First-principles data

Q: What does hybrid DFT (HSE06) give for interstitial oxygen near the HfO$_2$/Si(001) heterointerface (0.7 Å into the Si from interface 1, the upper (001) face of Si against HfO2, bonded to 2 Hf + 1 Si at charge 0, bonded to 3 Hf at charge -2) (remark: one site in one model; includes a wider rearrangement of the stack; its rebonding leaves an atom further out short of a bond; the defect moves or rebonds away from this site; not converged with the cell's size; its depth differs with its charge; this method missed its lab check)?
A: The Hubbard U of the defect level, U_eff, with q = -1 as the middle charge state is -2.22 eV.

Q: What does HISS give for an As vacancy near the interface of HfO2 on In-terminated InAs(001) (8.1 Å into the InAs from interface 1, the upper cation-terminated (001) face of InAs against HfO2, at a site bonded to 4 In) (remark: one site in one model; the same calculation in HSE06 missed its lab check)?
A: The Hubbard U of the defect level, U_eff, with q = +2 as the middle charge state is -0.49 eV, the Hubbard U of the defect level, U_eff, with q = +1 as the middle charge state is 0.98 eV, the Hubbard U of the defect level, U_eff, with q = 0 as the middle charge state is -0.20 eV and the Hubbard U of the defect level, U_eff, with q = -1 as the middle charge state is 0.63 eV.

Q: What does TASK give for a Si vacancy near the SiO$_2$/Si(111) interface (4.9 Å from interface 1 into the Si, bonded to 4 Si atoms) (remark: one site in one model; a nearby site is lower; a lower state of another sort isn't counted; the same calculation in HSE06 missed its lab check)?
A: The Hubbard U of the defect level, U_eff, with q = +1 as the middle charge state is 0.21 eV and the Hubbard U of the defect level, U_eff, with q = 0 as the middle charge state is 0.94 eV.

Task: estimate the HISS result for an Al vacancy near the heterointerface of Al$_{0.5}$Ga$_{0.5}$N grown pseudomorphically on GaN(0001) (Al$_{0.5}$Ga$_{0.5}$N side of interface 2, which is the N-polar (000$\bar{1}$) face of GaN, 6.0 Å in, 4 N nearest neighbours) (remark: one site in one model; the same calculation in HSE06 missed its lab check).
Answer: Hubbard U of the defect level, U_eff, with q = -1 as the middle charge state 0.57 eV and Hubbard U of the defect level, U_eff, with q = -2 as the middle charge state 0.34 eV

Task: estimate the TASK result for substitutional nitrogen (N_O) near the interface in an amorphous Al$_2$O$_3$-on-InGaZnO$_4$ stack, both layers amorphous (layer: amorphous Al$_2$O$_3$, distance from interface 2: 1.4 Å, bonded atoms: 3 Al) (remark: one site in one model; not converged with the cell's size; the same calculation in HSE06 missed its lab check).
Answer: Hubbard U of the defect level, U_eff, with q = +1 as the middle charge state -0.63 eV

Task: estimate the HISS result for interstitial O near the interface of amorphous HfO2 on amorphous In3GaZn2O8 (1.4 Å into the amorphous HfO2 from interface 2, bonded to 2 Hf + 1 O at charge 0, bonded to 2 Hf + 1 Zn at charge -2) (remark: one site in one model; the defect moves or rebonds away from this site; not converged with the cell's size; the same calculation in HSE06 missed its lab check).
Answer: Hubbard U of the defect level, U_eff, with q = -1 as the middle charge state -1.97 eV

Q: What does hybrid DFT (HSE06) give for O_i near the SiO$_2$/Al$_{0.25}$Ga$_{0.75}$N interface, both polar faces of Al$_{0.25}$Ga$_{0.75}$N (0.4 Å into the amorphous SiO2 from interface 2, the N face, (000-1), of Al0.25Ga0.75N against SiO2, bonded to 1 N + 1 Si at charge +1, bonded to 1 Al + 1 Ga + 1 Si at charge -2) (remark: one site in one model; not converged with the cell's size; this method missed its lab check)?
A: The Hubbard U of the defect level, U_eff, with q = -1 as the middle charge state is -1.00 eV.

Task: estimate the r2SCAN+rVV10 result for an O vacancy near the interface of amorphous HfO2 on monolayer MoS2 (3.0 Å into the amorphous HfO2 from interface 2, at a site bonded to 4 Hf) (remark: one site in one model; a lower electronic state wasn't relaxed; a nearby site is lower; a lower state of another sort isn't counted; a lower structure may be missing; the same calculation in HSE06 missed its lab check).
Answer: Hubbard U of the defect level, U_eff, with q = +1 as the middle charge state 0.08 eV

Task: estimate the hybrid DFT (HSE06) result for Si-site C near the boundary between SiO$_2$ and polar-face 4H-SiC (0.9 Å into the amorphous SiO2 from interface 2, the C face, (000-1), of 4H-SiC against SiO2, at a site bonded to 1 C + 3 O) (remark: one site in one model; this method missed its lab check).
Answer: Hubbard U of the defect level, U_eff, with q = -1 as the middle charge state -1.26 eV

Q: What does TASK give for interstitial C near the interface of Al2O3 on 4H-SiC(0001) (1.1 Å into the amorphous Al2O3 from interface 1, the Si face, (0001), of 4H-SiC against Al2O3, bonded to 1 Al + 2 O at charge +2, bonded to 3 Al + 1 O at charge -2) (remark: one site in one model; includes a wider rearrangement of the stack; the defect moves or rebonds away from this site; not converged with the cell's size; its depth differs with its charge; the same calculation in HSE06 missed its lab check)?
A: The Hubbard U of the defect level, U_eff, with q = -1 as the middle charge state is -0.71 eV.

Q: What does HISS give for interstitial O near the interface of amorphous HfO2 on amorphous InGaZnO4 (3.8 Å into the amorphous HfO2 from interface 1, bonded to 3 Hf at charge +2, bonded to 1 Ga + 2 Hf + 1 In at charge -2) (remark: one site in one model; the defect moves or rebonds away from this site; the same calculation in HSE06 missed its lab check)?
A: The Hubbard U of the defect level, U_eff, with q = 0 as the middle charge state is 1.76 eV.

Task: estimate the TASK result for an O vacancy near the interface of monoclinic-phase ZrO$_2$(001) on an amorphous SiO$_2$ layer (depth 2.6 Å into m-ZrO$_2$ measured from interface 2, 4 Zr neighbours) (remark: one site in one model; the same calculation in HSE06 missed its lab check).
Answer: Hubbard U of the defect level, U_eff, with q = +1 as the middle charge state 0.10 eV

Task: estimate the TASK result for V_Ga near the interface of SiO$_2$ on polar GaN surfaces (interface 1: Ga-polar GaN(0001) against SiO$_2$, site 3.3 Å into GaN with 4 N neighbours) (remark: one site in one model; not converged with the cell's size; the same calculation in HSE06 missed its lab check).
Answer: Hubbard U of the defect level, U_eff, with q = -1 as the middle charge state 0.78 eV and Hubbard U of the defect level, U_eff, with q = -2 as the middle charge state 0.56 eV

Task: estimate the HISS result for interstitial O near the interface of amorphous Al2O3 on amorphous SiO2 (4.7 Å into the amorphous Al2O3 from interface 1, bonded to 2 Al + 1 O at charge +1, bonded to 3 Al at charge -2) (remark: one site in one model; includes a wider rearrangement of the stack; not converged with the cell's size; its depth differs with its charge; the same calculation in HSE06 missed its lab check).
Answer: Hubbard U of the defect level, U_eff, with q = 0 as the middle charge state 2.61 eV

Task: estimate the hybrid DFT (HSE06) result for a near-interfacial germanium vacancy in a SiO$_2$/Si$_{0.5}$Ge$_{0.5}$ heterostructure ((001) orientation, Si$_{0.5}$Ge$_{0.5}$ strained to match Si) (4.9 Å from interface 2 on the Si$_{0.5}$Ge$_{0.5}$ side, at a site with 2 Ge and 2 Si nearest neighbours) (remark: one site in one model; not converged with the cell's size; this method missed its lab check).
Answer: Hubbard U of the defect level, U_eff, with q = 0 as the middle charge state 0.41 eV

Task: estimate the DD-PBE0 result for self-trapped holes (a peroxide at charge +2) in amorphous In-Ga-Zn oxide (In:Ga:Zn = 2:3:1) (located within a few Å of an O atom contributing to the VBM, whose bonds were originally 1.90 Å to Ga, 1.96 Å to Zn and 2.09 Å to In) (remark: a learned potential made the glass; not checked against measurements, and a related check on crystals missed; a single hole may be bound too weakly; one site in one model).
Answer: effective correlation energy U -0.99 eV